Computed values

Crystal  Case  Theory  Remark  Molecular adsorption energy (negative if bound) [eV]
pristine W(110)  HfI4 adsorbed on a full inhibitor layer of trimethoxy(propyl)silane (bound by Si(nPr)(OMe)3 → SiC5H13O2* + CH2O* + ½ H2; 2.0 per nm²), 1.48 nm² cell  rev-vdW-DF2//r2SCAN+rVV10  not checked against measurements  -0.66
amorphous Al2O3 with 7.2 OH per nm²  MoCl5 adsorbed on a full inhibitor layer of hexafluoroacetylacetone (enol) (bound by Hhfac + OH* → C5HO2F6* + H2O; 2.7 per nm²), 1.11 nm² cell  HSE06-D3(BJ)//r2SCAN+rVV10  not checked against measurements; one patch of a glass that a learned potential made; the slab has a lower form  -0.46